Q: What does DFT-r2SCAN give for the (11-20) surface plane of YZrP2 [R-3m] (13.3 Å thick film)?
A: The work function is 3.5 eV.

Task: estimate the DFT (LDA) result for the (110) surface of Ag4CuAl3 [P2/m] (12.3 Å film).
Answer: work function 4.6 eV